DFT results

formula	case	theory	remark	result
TiN(111), with a full layer of O in the places of the next N, after adsorbing 6.5 F per nm²	reaction HF(g) → F(surface) + 1/2 H2(g), cell area 0.93 nm²	r2SCAN+rVV10	not checked against measurements; a rebuilt layer, which a real surface needn't reach	mean energy change of the reaction on going from zero to this coverage -1.00 eV
originally adsorbate-free Si(100) with buckled dimer rows in p(2×2) order, with 5.1 Cl nm⁻² added by adsorption	reaction HCl(g) → Cl(surface) + 1/2 H2(g), cell area 1.18 nm²	HSE06//r2SCAN+rVV10	r2SCAN+rVV10 missed its lab check on metals	mean energy change of the reaction on going from zero to this coverage -1.69 eV
β-Si3N4(0001) with 6.0 OH and 6.0 NH per nm², after replacing 4.0 OH per nm² by Cl	reaction OH(surface) + HCl(g) → Cl(surface) + H2O(g), 1.50 nm² cell	r2SCAN+rVV10	not checked against measurements; the starting surface has a lower form	mean energy change of the reaction on going from zero to this coverage 0.26 eV; mean energy of reaction for raising the coverage from 2.0 per nm² to this value 0.26 eV
Cl adsorbed on clean Ru(0001), coverage 1.3 nm⁻²	reaction 1/2 Cl2(g) → Cl(surface), cell area 0.76 nm²	RPBE//r2SCAN+rVV10	r2SCAN+rVV10 missed its lab check	mean energy change of the reaction on going from zero to this coverage -2.04 eV
rearranged, otherwise clean β-Ga2O3(010) slab with HF adsorbed at an areal density of 15.3 nm⁻²	reaction HF(g) → HF(surface, split or whole), cell area 1.37 nm²	r2SCAN+rVV10	not checked against measurements; a rebuilt layer, which a real surface needn't reach	mean energy change of the reaction on going from zero to this coverage -1.46 eV; mean energy of reaction for raising the coverage from 10.2 per nm² to this value -0.84 eV
F-substituted, initially bare wurtzite ZnO(10-10) (1.5 O nm⁻² removed, 2 F added per O removed)	reaction O(surface) + F2(g) → 2 F(surface) + 1/2 O2(g), cell area 1.34 nm²	r2SCAN+rVV10	not checked against measurements	mean energy change of the reaction on going from zero to this coverage -4.89 eV
fluorinated MgO(111), with 13.1 bridging F per nm², after replacing 4.4 O per nm² by 2 F each	reaction O(surface) + F2(g) → 2 F(surface) + 1/2 O2(g), 0.92 nm² cell	r2SCAN+rVV10	not checked against measurements; a rebuilt layer, which a real surface needn't reach	mean energy change of the reaction on going from zero to this coverage -4.72 eV
N adsorbed on clean Cu(110), coverage 1.4 nm⁻²	reaction NH3(g) → N(surface) + 3/2 H2(g), cell area 0.72 nm²	RPBE//r2SCAN+rVV10	r2SCAN+rVV10 missed its lab check	mean energy change of the reaction on going from zero to this coverage 2.12 eV
initially bare Al(110), after adsorbing 6.7 O per nm²	reaction H2O(g) → O(surface) + H2(g), 0.90 nm² cell	r2SCAN+rVV10	this method missed its lab check; a rebuilt layer, which a real surface needn't reach	mean energy change of the reaction on going from zero to this coverage -2.24 eV
rearranged OH-terminated amorphous Ta2O5 after adsorption of 1.6 HF/nm²	reaction HF(g) → HF(surface, split or whole), cell area 1.27 nm²	r2SCAN+rVV10	not checked against measurements; one patch of a glass that a learned potential made	mean energy change of the reaction on going from zero to this coverage -1.44 eV; mean energy of reaction for raising the coverage from 0.8 per nm² to this value -1.51 eV
O-adsorbed diamond(100) (θ = 23.7 O/nm², clean starting surface: 2×1, symmetric dimers)	reaction 1/2 O2(g) → O(surface), cell area 1.01 nm²	RPBE//r2SCAN+rVV10	r2SCAN+rVV10 missed its lab check on metals; a rebuilt layer, which a real surface needn't reach; r2SCAN+rVV10's magnetism here may be an artefact	mean energy change of the reaction on going from zero to this coverage -2.11 eV; mean energy of reaction for raising the coverage from 15.8 per nm² to this value -1.26 eV
1L-MoS2 after adsorption of 1.4 H/nm²	reaction H(g) → H(surface), cell area 1.40 nm²	r2SCAN+rVV10	not checked against measurements	mean energy change of the reaction on going from zero to this coverage -0.84 eV